Simulation summary

The etch step (*O)2SiCl2 + HF(g) → (*O)SiCl2F + *OH (HF breaking the Si-O back bond; once the site has reacted with 1 HCl) on α-cristobalite SiO2(101) with a surface chlorine density of 4.9 nm⁻² (periodic slab with a lateral area of 1.63 nm²) was studied in HSE06-D3(BJ)//r2SCAN+rVV10, where its calculated energy gap E_g of the thin slab with its surface states prior to the reaction equals 7.39 eV, its E_HOMO (slab, before reaction, vs. vacuum) equals -8.96 eV, its position of the slab's lowest empty level prior to reaction, with the vacuum level set to zero equals -1.57 eV, its calculated thin-slab energy gap at the reaction saddle point, taking surface states into account equals 7.34 eV and its calculated band gap of the thin slab with adsorbed products, including surface states equals 7.38 eV.
Within HSE06-D3(BJ)//r2SCAN+rVV10, the etch step (*Ge)2(*GeH)Ge(OH) + H2O(g) + H2O(g) → (*Ge)(*GeH)Ge(OH)2 + *GeH + H2O(g) (H2O breaking the Ge-Ge back bond, with a second H2O as the proton's relay) on (100) face of germanium in the 2×1 reconstruction, with each dimer passivated by one OH and one H and OH confined to one side of the row (at the Ge coordinated before reaction to one O (1.80 Å) and three Ge (2.44, 2.45, 2.52 Å), the 2.45 Å bond breaking, 1.28 nm² cell) (remark: its k-points omit Γ, so the gap may be too wide) is found to have a calculated energy gap E_g of the thin slab with its surface states prior to the reaction of 1.77 eV, an E_HOMO (slab, before reaction, vs. vacuum) of -5.31 eV, a position of the slab's lowest empty level prior to reaction, with the vacuum level set to zero of -3.54 eV, a calculated thin-slab energy gap at the reaction saddle point, taking surface states into account of 1.66 eV, a calculated band gap E_g of the thin slab after reaction (surface states included, any gas-phase product removed) of 1.77 eV and a vacuum-referenced energy of the slab's highest occupied state after reaction and desorption of any volatile product of -5.35 eV.
The etch step (*Si)(*SiH)SiBr2 + HBr(g) → (*SiH)SiBr3 + *SiH (HBr breaking the Si-Si back bond; once the site has reacted with 1 HBr) on Si(110), with one H on each top Si atom (1.25 nm² cell) was studied in HSE06-D3(BJ)//r2SCAN+rVV10 (remark: its k-points omit Γ, so the gap may be too wide), where its calculated energy gap E_g of the thin slab with its surface states prior to the reaction equals 2.43 eV, its E_HOMO (slab, before reaction, vs. vacuum) equals -5.82 eV, its position of the slab's lowest empty level prior to reaction, with the vacuum level set to zero equals -3.39 eV, its calculated thin-slab energy gap at the reaction saddle point, taking surface states into account equals 1.79 eV and its calculated band gap of the thin slab with adsorbed products, including surface states equals 2.53 eV.